First-principles data

| Formula | Symmetry | Method | ΔEf [eV per atom] |
|---|---|---|---|
| AlCuSeS | Pm | r2SCAN meta-GGA | -0.73 |
| InCuHf | P6_3mc | DFT-LDA | -0.24 |
| HgPtS2 | P3m1 | DFT (PBEsol) | -0.28 |
| Sn5C4Ge | I-4 | HSE06 hybrid DFT | 0.76 |
| Sn4AsI5 | C2/m | DFT (PBEsol) | -0.53 |
| W2SeO5 | I4/mmm | r2SCAN meta-GGA | -1.70 |
| ZrCu2As2 | P-3m1 | SOGGA11 | -0.69 |
| InLa2BaN | P4/mmm | HSE06 hybrid DFT | -0.73 |
| Fe4LaSr3C4 | I4mm | r2SCAN meta-GGA | 0.02 |
| Ba4Cl3FAt4 | I-42m | PET-MAD-S 1.6+D3(BJ) (machine-learned potential) | -2.66 |
| TaPO5 | P4/nmm | SevenNet-0 (machine-learned potential) | -2.61 |
| Bi2Ti2ZrSc | I4mm | TM | -0.44 |